First-principles data

| compound | space group | case | theory | remark | Eb of interstitial Ar to the vacancy (no ZPE, Eb > 0 for attraction) [eV] | vacancy trap binding energy for the argon interstitial (attraction positive, r2SCAN ZPVE included) [eV] |
|---|---|---|---|---|---|---|
| hexagonal titanium | P6₃/mmc, No. 194 | bound vacancy–argon pair, Ar coordinated by 12 Ti | RPBE on rescaled r²SCAN geometries | not checked against measurements | 2.78 | 2.81 |
| cubic Mo₃Al | Pm3̄n, No. 223 | Ar at a vacancy trap on the Mo sublattice, Ar coordinated by 6 Mo and 4 Al | r²SCAN+rVV10 on rescaled r²SCAN geometries | not checked against measurements | 6.75 | 6.77 |
| cubic tungsten mononitride | Pm3̄m, No. 221 | Ar at a vacancy trap on the N sublattice, Ar coordinated by 4 W and 8 N | PBEsol on rescaled r²SCAN geometries | not checked against measurements; the lowest interstitial has a host atom off its site, which may take a high barrier to reach; in the undisturbed crystal it would dissolve less, bind to vacancies much more strongly and perhaps move faster; the small cell strains the interstitial, raising its energy | 3.63 | 3.63 |
| cubic tungsten | Im3̄m, No. 229 | bound vacancy–argon pair, Ar coordinated by 14 W | r²SCAN+rVV10 on rescaled r²SCAN geometries | not checked against measurements; the small cell strains the interstitial, raising its energy | 9.13 | 9.19 |
| orthorhombic molybdenum mononitride | Pnma, No. 62 | Ar at a vacancy trap on the Mo sublattice, Ar coordinated by 6 N and 8 Mo | RPBE on rescaled r²SCAN geometries | not checked against measurements; the small cell strains the interstitial, raising its energy | 5.13 | 5.13 |